Calculated properties

With r2SCAN, we obtain for YMnGa (Pnma) a field gradient Vzz (Ga) of -2.70 ×10²¹ V/m², a field gradient's asymmetry (Ga) of 0.79, a quadrupole coupling size (Ga) of 11.2 MHz and a highest NQR line (Ga) of 6.14 MHz.

With r2SCAN, we obtain for Fe2Ge (I4/mmm) a permittivity at 633 nm (ε1) of -3.4 and a permittivity at 633 nm (ε2) of 16.

Calculations on La2 Si1 Zn5 (Cmcm) with r2SCAN yield a mean Bader basin volume (La) of 22.6 Å³, a mean Bader basin volume (Zn) of 18.0 Å³ and a mean Bader basin volume (Si) of 26.4 Å³.

Calculations on Au1 H1 K2 (Cmcm) with r2SCAN+rVV10 yield an electron mass (along a) of 0.23 m_e, an electron mass (along c) of 0.63 m_e and an electron mass (along b) of 33 m_e.

With r2SCAN, we obtain for Au5In (R32) an interband ε2 (0.5 eV) of 20, an interband ε2 (0.75 eV) of 47, an interband ε2 (1 eV) of 55, an interband ε2 (1.25 eV) of 31, an interband ε2 (1.5 eV) of 14 and an interband ε2 (2 eV) of 6.2.

Calculations on K2LaTa5O15 (P4/mbm) with r2SCAN yield a bulk modulus of 182 GPa.

Calculations on Pt2CuAu8 (C2/m) with r2SCAN yield an energy of formation of 0.01 eV/atom.

Calculations on Ag1 Br2 F4 Ir1 (P-1) with r2SCAN yield a largest spin moment within a sphere of 0.64 μB.

Calculations on O4 Sn1 Zn2 (Cmmm) with r2SCAN yield a hole mass (along a) of 0.96 m_e, a hole mass (along c) of 14 m_e and a hole mass (along b) of 29 m_e.

With r2SCAN+U, we obtain for Cr1 F6 Mg1 Tl2 (I4/mmm) an energy of formation of -2.74 eV/atom.

With r2SCAN, we obtain for the Mössbauer hyperfine parameters of 121Sb in double perovskite Ba2HoSbO6 an isomer shift against InSb (Sb) of 8.42 mm/s and a quadrupole coupling (Sb) of 0.00 mm/s.

Calculations on Rb3MoO4 (Pmn21) with r2SCAN+U+rVV10 shifted to the HSE06 gap yield a refractive index at 589 nm (along a) of 1.89, a refractive index at 589 nm (along b) of 1.89 and a refractive index at 589 nm (along c) of 1.88.